Calculated properties

compound  symmetry  method  Drude plasma energy ħΩ_p [eV]  v_F,rms [×10⁵ m/s]  product of electrical resistivity ρ and carrier mean free path λ [×10⁻¹⁶ Ω m²]  minimum plasma frequency [eV]  max. plasma freq. [eV]  ρλ product along the best axis [×10⁻¹⁶ Ω m²]
Sr2Mg3ZnGe4  P-4m2, #115  r2SCAN  4.81  10.6  26.0  0.70  5.87  17.7
LaNiCu2  Cmcm  r2SCAN  3.71  4.27  16.3  2.74  4.39  12.1
ScHf2Co  Cmcm  r2SCAN  2.30  2.00  20.6  2.20  2.41  18.7
HfZrTiNi2Pd2As4  Pm  r2SCAN  0.86  2.33  163  0.68  1.04  110
Ca2La4Bi3N2  I4/mmm, #139  r2SCAN+rVV10  1.84  3.54  55.6  0.70  2.20  38.8
Ag6ZnAl5  C2/m, #12  r2SCAN  7.21  10.2  10.4  6.65  7.70  8.82
Ag5In  C2/m  r2SCAN  8.04  13.0  10.2  7.81  8.37  9.59
Sc5Mg2RhPt2  P4/mbm, #127  r2SCAN  2.50  2.78  24.1  2.12  3.12  18.2
Rb2CePu2S6  C2/m, #12  r2SCAN+rVV10  0.16  0.16  364  0.02  0.21  218
Ca4PdIn3  P4/mmm  r2SCAN  5.78  8.40  13.2  5.76  5.82  12.5
V2Ni9Zn  P4/mmm, #123  r2SCAN  2.09  3.05  41.6  1.93  2.17  39.3
HfAg2  I4/mmm, #139  r2SCAN  3.62  5.64  21.7  3.22  3.81  19.3
Ba4Ag3Te  Pm  r2SCAN  1.75  2.59  44.5  1.50  2.04  34.3
MgPd8Te2  P-1  r2SCAN  3.41  4.38  20.3  2.85  4.06  15.2
Y2Zn5Ge  Cmcm, #63  r2SCAN  3.31  4.72  23.6  2.03  4.65  12.5
PdCu3Al4  P4/mmm  r2SCAN  5.60  9.08  15.5  4.02  6.25  12.9